Simulation summary

At the HSE level, indium β-alumina (InAl11O17) shows a magnetization M of 0.0 μ_B/atom.